Sc4AlSeS2 (P2/m); LDA (remark: doubtful: it includes the strain energy of another functional's geometry); ΔE_f -1.50 eV per atom
Cd4Se3Te (R3m); r²SCAN+rVV10 (remark: doubtful: it includes the strain energy of another functional's geometry); ΔE_f -0.65 eV per atom
Cr2Si3Y2 (C2/m); PBEsol; ΔE_f -0.29 eV per atom
Pt2Sn5 (R-3m); r²SCAN+rVV10; ΔE_f -0.33 eV per atom
V2RuPt (Cmmm); OFR2 (remark: doubtful: it includes the strain energy of another functional's geometry); ΔE_f -0.43 eV per atom
Hg2SeTe4Zn3 (R3m); HSE06; ΔE_f -0.47 eV per atom
HfLi2S2Se (C2/m); r2SCAN (remark: doubtful: it includes the strain energy of another functional's geometry); ΔE_f -1.60 eV per atom
AlMn3V2 (P4/mmm); BLYP (remark: doubtful: it includes the strain energy of another functional's geometry); ΔE_f -0.23 eV per atom